Simulation summary

[r²SCAN+U+rVV10] WI2Cl2 (C2/m, No. 12): density ρ = 5.53 g/cm^3, E_compound − E_competing phases = 65 meV per atom